Mg7Sc16VO32 in P-43m | r²SCAN0 | V/N: 11.9 Å3/atom
Cr3GeN in P-421m | r2SCAN | shear modulus of elasticity: 65 GPa | elastic modulus: 167 GPa
MnFeAl12 in Amm2, (111) surface plane | RPBE | RPBE molecular adsorption energy of N2: -0.45 eV
ordered GeTe0.75S0.25 in Pmn21 | HSE06 | V/N: 26.6 Å3/atom
HfNbAlC in P-3m1 | r2SCAN | total magnetic moment per atom: 0.00 μB per atom
RaHfO3 in Pm-3m | HSE06 | calculated energy band gap: 5.21 eV
VBO4 in I-4 | r²SCAN+rVV10 | formation energy from the elements: -2.50 eV per atom
Cu2BeSiTe4 in I-42m | r²SCAN+rVV10 | elongation of the equilibrium crystal habit: 1.06 | equilibrium crystal shape (ECS) flatness: 1 | percentage of total facet area from the dominant form in the equilibrium morphology: 47 % | area-weighted mean surface energy from the Wulff construction: 0.55 J/m² | ΔEf (5 nm particle): -0.058 eV per atom | sphericity of the Wulff shape: 0.95